Simulation summary

1. Hf3Ta3Ti2 [Pmma], 2 + 2 superlattice: PBE density of states within about 0.4 eV of the Fermi level 1.694 states/eV per atom
2. Ta [No. 229]: SCAN density of states within about 0.4 eV of the Fermi level 1.243 states/eV per atom, Drude plasma energy (mean over directions) 9.390 eV, resistivity times mean free path, ρλ (mean over directions) 4.050 10⁻¹⁶ Ω m² [experiment: plasma energy 6.2 eV]
3. HfWN2 [P-6m2]: PBEsol density of states within about 0.4 eV of the Fermi level 0.320 states/eV per atom
4. BaCaNb2O6 [Amm2]: LAK (remark: doubtful) density of states within about 0.4 eV of the Fermi level 0.257 states/eV per atom